DFT results

Compound; Space group; System; Theory; Binding energy of one added O atom [eV]; Volume that one added O atom takes up [Å³]; Change of the cell's net moment with one O atom added [μB]
Sr2YNbO6; P21/c; interstitial O; r2SCAN meta-GGA; -0.70; 7.1; 0.00
Rb4CdO3; C2/c; interstitial O; r2SCAN meta-GGA; 0.69; 9.9; 0.00